Simulation summary

1. TiSi2 (Fddd), Co on Ti's site: DFT (r2SCAN) Co Bader charge -0.17 e, atomic magnetic moment of cobalt 0.0 Bohr magnetons, V_rel -7.6 Å³, nearest Co–Si separation 2.47 Å, nearest Co–Ti separation 3.21 Å
2. otherwise hydrogen-saturated 2×1 silicon (001) surface, band of the umbrella of CH3 bonded to Si (one mode per cell) at the reacting site after the step SiH3CH3(g) → SiH2CH3* + H* (at the two atoms of one dimer (bare Ge and bare Ge)), 2.4 nm² surface cell: rev-vdW-DF2 (remark: the product may have lower forms) harmonic wavenumber 1234 1/cm
3. additional O atom in a-WN, 1 cell, minimum-energy site, neighbor distances d(W) = 1.98, 2.07, 2.14 Å, excl. ZPE: RPBE on rescaled r²SCAN geometries (remark: not checked against measurements; the glass itself settled at a site, which makes this unsure; a learned potential made the glass) solution energy per atom at the most stable site relative to triplet O2 gas -2.07 eV
4. thermal ALD recipe for NbSi2 on silicon-terminated NbSi2(10-12) with Nb(N(CH3)2)5 dosed before SiH3N(CH3)2, doses: 10 Pa for 2 s then 100 Pa for 10 s, with 5 s purges: a mean-field microkinetic model on optB88-vdW//rev-vdW-DF2 (worse than guessing on published processes) (remark: this model missed its lab check; growth from the precursor alone may be false; the model has no sink for the precursor's carbon, so any that stays limits growth; saturation is unsure, as dense layers rebuild the surface; no growth of NbSi2, with solid C favoured; that may be false, as this functional puts deposition too far uphill) net Nb growth per cycle at 100 °C 0.00 atoms/nm², net Si growth per cycle at 100 °C 0.00 atoms/nm², net Nb growth per cycle at 300 °C 0.00 atoms/nm², net Si growth per cycle at 300 °C 0.00 atoms/nm²
5. alpha-trisilicon tetranitride, Ge on the Si site, at the 6c position, 4 × N at ⟨d⟩ = 1.74 Å: hybrid DFT (HSE06) (remark: a further charge may be stable) maximum stable charge state 0.00 e, q_min (lowest stable charge state) -2 e
6. amorphous form of Ga2O3, O atom (neighbours Ga at 1.87 Å (which has 4 O), Ga at 1.89 Å (4 O), Ga at 1.90 Å (5 O); 2.65 Å from the defect) at an O vacancy (charge 0; the missing O was bonded to 3 Ga; nearest metals Ga at 1.5 Å, Ga at 1.6 Å, Ga at 2.5 Å, Ga at 3.3 Å and Ga at 3.3 Å), 1 eV smearing, energy calibration from the experimental ZnO peak position: r²SCAN with half a core hole (remark: such values missed their lab check; a learned potential made the glass) O K-edge onset energy (σ = 0.25 Mb) 532.93 eV, center of mass of the O K-edge XAS spectrum between 528 and 548 eV 539.20 eV, 1st peak energy in O K-XANES (of 3 peaks) 535.4 eV, O K-edge absorption peak energy (2nd of 3 peaks) 539.3 eV, hν at O K-edge XAS peak 3 of 3 541.7 eV
7. the fcc Cu(111) / Rh2Si-terminated MnP-type RhSi(101) junction, listed from the bottom up, matched at 20:4 surface cells, strained by up to 1.8%, each crystal's close-packed rows turned from the last one's by 10°: r²SCAN + Landauer transport (remark: this method missed its lab check on sharp joins of pure metals; an idealized interface; sensitive to the cell, as the crystal has few channels) area-normalized resistance 5.34 fΩ m², average electron reflection coefficient, incident from the bottom Cu 89.4 %, mean reflection probability, electrons incident from upper RhSi 37.1 %, area-normalised Landauer conductance, G/A 0.1185 ×10¹⁵ S/m²
8. gas-phase reaction GeH2(NCMe) → GeH2 + MeCN, NCMe: acetonitrile: a collision-limit estimate on ωB97M(2)//PBE0-D3(BJ) (remark: not checked against measurements) upper bound on log10(k∞/s⁻¹) at 200 °C 8.8, upper bound on log10(k∞/s⁻¹) at 300 °C 10.0, upper bound on log10(k∞/s⁻¹) at 400 °C 10.9
9. monoclinic zirconium oxide (P21/c, monoclinic), La on the Zr site, q = +1, S = 1, approximate C1 symmetry: hybrid DFT (HSE06) (remark: a lower, rearranged state exists) summed spin population Σρ(La) 0.04 electrons, summed spin population Σρ(O) 2.04 electrons, summed spin population Σρ(Zr) -0.07 electrons
10. HF adsorbed on monolayer MoSe2 (freestanding), intact molecule, surface coverage 0.66 nm^-2: r²SCAN+rVV10 minimum H-bond length, adsorbate F-H···Se (H···acceptor distance) 2.42 Å, maximum adsorption-induced F–H bond length change 0.008 Å
11. rhombohedral barium titanium oxide (R3m, rhombohedral), Cr on the Ti site: hybrid DFT (HSE06) (remark: this charge state isn't settled) nearest-neighbor Cr-O distance (charge state -1) 2.00 Å, Cr off-site displacement, q = -1 0.12 Å
12. Zr–Ba pair (neutral atoms, isolated), lowest-lying electronic state obtained: scalar-relativistic r²SCAN HOMO level at 1.4 Å separation -3.82 eV, HOMO level at 1.5 Å separation -3.76 eV, HOMO level at 1.6 Å separation -3.29 eV, HOMO level at 1.8 Å separation -2.68 eV, HOMO level at 2 Å separation -2.45 eV, HOMO level at 2.2 Å separation -2.66 eV
13. wurtzite Al0.75Sc0.25N with Ga on 16.7% of the cation sites, (0001) film at +2% biaxial strain, one quasi-random Al28Sc12Ga8N48 cell: DFT (LDA) (remark: not checked against measurements) static k value perpendicular to the c-axis at fixed strain 10.02, ε_∥(0) for E ∥ c at fixed strain 14.01
14. Ta(CH3)* + H* → Ta* + CH4* on Al3Ta (110), Al-terminated surface: harmonic transition-state theory on rev-vdW-DF2 (remark: this method missed its lab check on barriers; the saddle is only one stage's, and another may be higher; a lower minimum lies just before the saddle; DFT didn't follow the whole path) log₁₀(k_1/s⁻¹), forward step, per site with θ = 1 for each adsorbed reactant, T = 200 °C 7.7, log₁₀(k_1/s⁻¹), forward step, per site with θ = 1 for each adsorbed reactant, T = 300 °C 8.7, log₁₀(k_1/s⁻¹), forward step, per site with θ = 1 for each adsorbed reactant, T = 400 °C 9.3
15. carbon (Fd-3m, cubic), C primary knock-on atom (PKA), PKA bonded to 4 C, 184-atom supercell, T = 0 K, recoil about 3° off [110] and 37° from the direction to a bonded neighbor, impact parameter 0.1 Å with the C atom 2.5 Å ahead, single trajectory at a PKA energy of 61.6 eV: DFT (r2SCAN) (remark: not checked against measurements; run without spin, though a magnetic state lies lower) stored defect energy after relaxation 25.61 eV
16. substitutional aluminum on an titanium site in a-TiSi, mean across local environments, one per site: DFT (r2SCAN) (remark: a learned potential made the glass) q_Bader(Al) 1.09 e, atomic volume of Al from Bader analysis 10.9 Å³, on-site magnetic moment of Al 0.0 Bohr magnetons, nearest-neighbor distance of Al 2.56 Å
17. amorphous HfO2 with 6.7 F per nm², reaction Hf* + 4 F* + 2 HBr(g) → Hf vacancy + HfF2Br2(g) + 2 HF(g) at a top Hf atom (originally bonded to 5 F and 1 O), 1.19 nm² cell: HSE06-D3(BJ)//r²SCAN+rVV10 (remark: r2SCAN+rVV10 missed its lab check on which materials etch; one patch of a glass that a learned potential made; the surface is metastable, as it has a lower form) overall reaction energy, normalised to the number of atoms removed 4.20 eV
18. C dangling bond (backed by three Si) with added F near the interface of nitrided SiO2 on the polar faces of 4H-SiC, 1.0 Å into the 4H-SiC from interface 2, the C face, (000-1), of 4H-SiC against nitrided SiO2: DFT (r2SCAN) (remark: one site in one model; the site was built around H, so may be tight; a lower structure may be missing; not checked against measurements) binding energy of F relative to a free F atom (positive if bound), charge state 0 before and after binding 3.67 eV, E_bind relative to an isolated F atom (Fermi energy at the 4H-SiC VBM, positive for exothermic binding) 3.67 eV, binding energy relative to an isolated F atom with the Fermi level at midgap of 4H-SiC (positive = bound) 3.67 eV, binding energy relative to an isolated F atom with the Fermi level at the conduction band minimum of 4H-SiC (positive = bound) 2.40 eV
19. reaction SiH2(OH)-SiH2SiH3 + H2O (Si-Si cleavage, aqueous, Si cluster model), in neat water with 3 additional explicit waters, direct route without adduct formation: ωB97M-V/C-PCM//B3LYP-D4 (remark: this method missed its lab check) activation free energy at 25 °C (largest rise from the reactants or any earlier minimum) 102.3 kJ mol⁻¹, decadic logarithm of the Eyring–Polanyi rate per bond in s⁻¹ at 25 °C in neat water -5.1
20. amorphous InGaZnO4, In atom (neighbours O at 2.07, 2.11, 2.12, 2.15 and 2.24 Å; nearest metal Zn at 3.02 Å; 4.77 Å from the defect) at an O vacancy (charge +1; the missing O was bonded to 1 In and 3 Ga; nearest metals Ga at 2.0 Å, Ga at 2.3 Å, Ga at 2.4 Å, In at 2.5 Å and Ga at 3.7 Å): LAK on r²SCAN geometries (remark: not checked against measurements; a learned potential made the glass; it may ionize in a larger cell; the isotropic part lacks core polarization; this form is never the stable one in HSE06) ¹¹⁵In Fermi contact hyperfine coupling 264 MHz, ¹¹⁵In A-tensor principal value (smallest by absolute value) 261 MHz, middle eigenvalue of the In-115 hyperfine matrix (ordered by magnitude) 262 MHz, largest-magnitude principal value of the ¹¹⁵In hyperfine tensor 269 MHz
21. H2SO4-facilitated water attack on cluster-modeled SiO2 (SiF3-OSiH3) with Si-O bond rupture in an aqueous medium, microsolvated by 3 additional H2O, c(preassociated etchant) = 1 mol/L, associative path: ωB97M-V/C-PCM//B3LYP-D4 (remark: this method missed its lab check) relative free energy of the product complex (PC) at 25 °C, with the sum of the isolated reactants set to zero 48.7 kJ mol⁻¹
22. amorphous In-Ga-Zn oxide (In:Ga:Zn = 1:1:2), In atom (bonded to 6 O at 2.13 to 2.40 Å), defect-free, quenched sample 2: DFT (r2SCAN) (remark: such values missed their lab check, which had only other elements; a learned potential made the glass; the sign means little, as η is near 1) QCC C_Q for In-115 191 MHz, η_Q 0.94
23. otherwise H-covered 4H-SiC(0001) with bilayer steps, reaction C2H5* → H* + C2H4(g) (β-hydride elimination; the group's β H atom goes to the C atom that bore the alkyl) at two neighbouring atoms of a step's edge (C-C2H5 and C-H), 2.62 nm² cell: r²SCAN+rVV10 (remark: not checked against measurements) energy of reaction to the separated products 0.54 eV, reaction energy to the adsorbed products, before desorption 0.29 eV, energy needed to release the adsorbed product into the gas phase 0.24 eV
24. 180° domain wall on the (10-10) plane in wurtzite Al0.667Mg0.167Ti0.167N, zigzag inversion domain boundary (IDB*), single random configuration of 216 sites: r²SCAN on r²SCAN+rVV10 geometries (remark: not checked against measurements) domain-wall energy 185 mJ/m², average barrier to domain-wall displacement by one step with the wall constrained to stay planar 376 mJ/m²
25. atomic nitrogen adsorbed as a layer on Co/Si-terminated CoSi(100), supercell area of 1.17 nm²: r²SCAN+rVV10//rev-vdW-DF2 (remark: not checked against measurements; the surface itself rearranges; at best metastable in rev-vdW-DF2; may be far too high, as forms that rebuild the surface were set aside; the slab's lower magnetic state isn't used) average formation energy per adsorbed species at 12.8 per square nanometre, relative to N2 in the gas phase -0.04 eV
26. reaction 2 NiCp(NO)(g) + 10 Al(CH3)2Cl(g) → Ni2Al3(s) + 2 AlCp(g) + 5 Al(CH3)Cl2(g) + 2 HCN(g) + 2 CO(g) + 5 H2(g) + 11 CH3(g): ωB97M-V with measured sublimation enthalpies and rev-vdW-DF2's formation energy of the solid (remark: this method missed its lab check) heat of reaction at 298 K (ΔH) 17.06 eV
27. (La, Al) co-substituted perovskite SrTiO3 (6 La on Sr sites and 6 Al on Ti sites per 8 formula units), one quasi-random cell, stress-free, space group Ama2, pseudocubic axes a ≤ b ≤ c, single domain at 0 K and fixed strain: DFT (LDA) (remark: the same calculation in r2SCAN+rVV10 missed its lab check; omits the quantum motion that keeps real SrTiO3 non-polar) directionally averaged static relative permittivity ε_r 29.6, ε_a(0) 33.4, b-axis static dielectric constant 27.8, c-axis static dielectric constant 27.8
28. gas-phase ligand-exchange reaction GeH4 + SiH2Cl2 → GeH3Cl + SiH3Cl: ωB97X-D3(BJ) r(Ge–H) of the reacting bond in the first reactant 1.53 Å, MBO(Ge–H) for the reacting bond in the first reactant 0.96, Hirshfeld charge of Ge in the first reactant 0.24 e, Si–Cl bond length (reacting bond, second reactant) 2.04 Å, BO_Mayer(Si–Cl) of the reacting bond in reactant 2 1.18, Hirshfeld charge at the Si center of the second reactant 0.35 e
29. unpassivated Ru(0001) surface, reaction Hf(NMe2)4 → Hf(NMe2)3* + NMe2* (dissociative adsorption), 1.01 nm² supercell: rev-vdW-DF2//r²SCAN+rVV10 (remark: r2SCAN+rVV10 missed its lab check on barriers; crowded by its periodic images) E_a (relative to the adsorbed state) 0.64 eV, E_TS − E(separated reactants) -2.59 eV, reverse barrier 0.10 eV, E_a,overall (largest energy increase from any state to a later one) 0.64 eV
30. gas-phase electron-impact dissociative ionization ScCl3(CO) + e⁻ → CO⁺ + ScCl3 + 2e⁻: PBE0-D3(BJ)//ωB97X-D3(BJ) (remark: not checked against measurements) E_th (thermochemical, 0 K) 14.66 eV
31. the gas-phase dissociative electron attachment e⁻ + W(NH2)3 → W(NH2)2 + NH2⁻: r²SCAN-D4//ωB97X-D3(BJ) (remark: not checked against measurements; a ground state's spin is unsure) E_th (thermochemical, 0 K) 3.50 eV
32. gas-phase dissociative ionization e⁻ + GaMe3(NMe3) → GaMe2(NMe3)⁺ + CH3 + 2 e⁻: r²SCAN-D4//ωB97X-D3(BJ) (remark: not checked against measurements) E_th (thermochemical, 0 K) 7.88 eV